Simulation summary

At the DFT-HSE06 level, CoPdAg2In (P3m1, trigonal) shows a lowest zone-centre optic mode frequency (negative when imaginary) of 88.62 cm^-1.
At the SevenNet-0 (machine-learned potential) level, BSi2As (I-42d, tetragonal) shows a lowest zone-centre optic mode frequency (negative when imaginary) of 78.94 cm^-1.